Calculated properties

Ru(0001) with a quarter monolayer of atomic oxygen adsorbed at hcp hollows in a (2×2) arrangement, surface Ru atom (bonded to 9 Ru, and to Br of the adsorbate; 1.2 Å below the adsorbate-free surface's top heavy atom) beside reacted Br2 (split into 2 × Br (on Ru)), coverage 0.99 per nm²; RPBE ΔSCF on r²SCAN+rVV10 geometries (remark: other products may be lower); Ru 3d5/2 core-level binding energy relative to EF (calibrated against one experimental peak): 279.57 eV; ΔEB(Ru 3d5/2) relative to the substrate line: -0.42 eV